{"compound": "amorphous InGaZnO4", "system": "In atom (bonded to 5 O at 2.08 to 2.30 Å), defect-free, quenched sample 8", "method": "LAK on r2SCAN geometries", "remark": "such values missed their lab check, which had only other elements; a learned potential made the glass; the sign means little, as η is near 1", "quadrupole coupling C_Q of ¹¹⁵In [MHz]": -219}